Computed values

Fe2CoNi5 (Pbam), neutral nickel vacancy defect (site 2 of 3), 32-atom cell, from the pure elements by SOGGA (remark: doubtful: it includes the strain energy of another functional's geometry) -> energy of formation 2.34 eV
ordered Sr1.5Ca0.5Zn, (110) slab, about 8 Å thick by PBEsol -> cell length a 5.416 angstrom, unit-cell parameter b 13.77 angstrom, mean nearest-neighbour distance 3.182 angstrom, out-of-plane distance between the outermost atoms 5.627 angstrom
Co3GaAl2Zn (C2/m) by r2SCAN (remark: doubtful) -> average volume per atom 12.8 Å^3/atom
Sr2Ni4Ga3Sn (C222), aluminum on the gallium site (4-fold site), 1 in 9 by LDA (remark: doubtful: it includes the strain energy of another functional's geometry) -> ΔE_sub -0.03 eV
HfNb2Se6 (C2/m) by r2SCAN+D3(BJ) -> average layer-to-layer distance 6.197 angstrom
Pd12In3Sn (P4/mmm), neutral indium vacancy defect (site 1 of 2), 32-atom cell, from the pure elements by r2SCAN -> energy of formation 3.41 eV
(100) RhCo2 surface (P4/nmm), 5.2 Å film by optPBE-vdW -> DOS within ~0.2 eV of EF 1.424 states/eV per atom, spin polarization ratio near the Fermi energy -33.96 %, maximum local spin moment 1.894 μB
Ti3SiN2 (P63/mmc), Al substituting for Si, 1 in 8 by LDA (remark: doubtful: it includes the strain energy of another functional's geometry) -> ΔE_sub 0.13 eV
(010) SrSnS2 surface (P2_1/m), 4.1 Å film by HSE12s -> ionisation energy 4.85 eV
(100) CuNiO2 surface (C2/m), 9.7 Å film by TASK -> net magnetization 0.68 Bohr magnetons per atom
CuAgZnSiS4 (Pc) by HSE06 -> theoretical electronic band gap 2.60 eV
K4CdCl6 (potassium hexachlorocadmate) (R-3c), neutral native cadmium interstitial, 44-atom cell, from the pure elements by r2SCAN+rVV10 -> energy of formation 2.28 eV
B6C (R-3m), Ga substituting for C, 25% Ga by HSE06 (remark: doubtful: the average over energy may be far from the value at the Fermi level itself, and can even change the other way) -> DOS within ~0.4 eV of EF 0.095 states/eV per atom
BaCuN (P-1), neutral hydrogen in an interstitial position, 36-atom cell, from the pure elements by HSE06 -> energy of formation 0.11 eV
La2Pd4CuGa3 (P-4m2), neutral palladium vacancy defect (site 3 of 3), 30-atom cell by r2SCAN+D3(BJ)+SOC -> DOS within ~0.4 eV of EF 0.615 states/eV per atom
ScRh6Ga5 (Cmmm) by r2SCAN+SOC -> theoretical electronic band gap 0.00 eV
Sr4PBr5 (C2/m) by MACE-MPA-0+D3(BJ) (machine-learned potential) -> ΔEf -2.15 eV/atom
ScPt5Pd2 (I4/mmm) by r2SCAN -> cell length a 3.948 angstrom, c-axis lattice parameter 15.86 angstrom
Mg12RhIn3 (P4/mmm), neutral Mg vacancy (site 4 of 5), 32-atom cell by HSE06 -> DOS within ~0.4 eV of EF 0.377 states/eV per atom
LiCO2 (P2_1/c), neutral carbon vacancy defect, 32-atom cell, from the pure elements by PBEsol -> energy of formation 3.40 eV
(010) LaCuO3 surface (Pbcm), 6.3 Å film by HSE06 -> mean nearest-neighbour distance 1.938 angstrom, film thickness measured between the outermost atomic centers 4.194 angstrom, separation of the closest pair of atoms 1.787 angstrom
tetragonal VIr by PBEsol+DMFT -> max. long-lived d moment (PM state) 0.311 μB, highest instantaneous on-site magnetic moment of the d electrons 1.868 μB
trirutile-type lithium hexafluorogermanate by rev-vdW-DF2 -> theoretical electronic band gap 6.20 eV
La2Ni2O5 (P42/m), (101) surface, 8.3 Å film by HSE06 -> surface energy σ 1.20 J m⁻²